Simulation summary

r2SCAN run on Cs2Rb3OsO6 in C2/m finished: magnetic moment on the osmium atom = 0.41 μB
r2SCAN+U shifted to the HSE06 gap run on Li4FeWTe2O12 in P1 finished: long-wavelength refractive index = 2.26, ε_inf = 5.11, optical constant n at 589 nm = 2.27, birefringence Δn at long wavelengths = 0.134, Δn at 589 nm = 0.168, threshold energy for direct absorption of 1 per micrometer = 1.09 eV
r2SCAN run on Ca2Mg(BO3)2 in R-3m finished: minimum B–O interatomic distance = 1.37 angstrom, minimum Mg–O interatomic distance = 2.04 angstrom, minimum Ca–O interatomic distance = 2.54 angstrom
r2SCAN+rVV10 run on Ag2AsPS4 in P1 finished: G-modulus = 10.6 GPa, Young's modulus of elasticity = 27.8 GPa, Poisson's ratio ν = 0.31, mass per unit volume = 4.10 g cm⁻³, bulk modulus under hydrostatic loading = 20.1 GPa, elastic anisotropy index Aᵁ = 6.6